First-principles data

[r2SCAN meta-GGA] Na2MnSiSe4 (P-4), neutral Mn-on-Na antisite (site 1 of 3), 32-atom cell, from the pure elements: defect formation energy = 2.3 eV
[DFT-LDA] HfPd₉Sn₂ (P4/mmm, No. 123), neutral palladium vacancy (V_Pd) (site 3 of 4), supercell size: 24 atoms, reference: pure elements (remark: doubtful: it includes the strain energy of another functional's geometry): defect formation energy = 1.7 eV
[r2SCAN meta-GGA] CsLiZrF₆ (P312, No. 149), neutral helium in an interstitial position (Heᵢ), supercell size: 27 atoms, reference: pure elements: defect formation energy = 0.0 eV
[MACE-MPA-0 (machine-learned potential)] La₃CrAlS₇ (P6₃, No. 173), neutral sulfur self-interstitial (Sᵢ), supercell size: 24 atoms, reference: pure elements: defect formation energy = 1.1 eV
[MACE-MPA-0 (machine-learned potential)] Mg₃Hf₂TaN₆ (C2/m, No. 12), neutral oxygen in an interstitial position (Oᵢ), supercell size: 36 atoms, reference: pure elements: defect formation energy = 0.1 eV
[r2SCAN+rVV10] Lu₂Ge₂O₇ (lutetium digermanate) (C2/m, No. 12), neutral germanium vacancy (V_Ge), supercell size: 33 atoms, reference: pure elements: defect formation energy = 12.2 eV
[r2SCAN meta-GGA] Hf₃Zr₄N₇ (C2/m, No. 12), neutral hafnium vacancy (V_Hf) (site 2 of 2), supercell size: 42 atoms, reference: pure elements: defect formation energy = 2.5 eV
[AM05] Sr₂Pt₃NiAl₄ (P4̄m2, No. 115), neutral aluminum on the strontium site (Al_Sr), supercell size: 30 atoms, reference: pure elements (remark: doubtful: it includes the strain energy of another functional's geometry): defect formation energy = 2.1 eV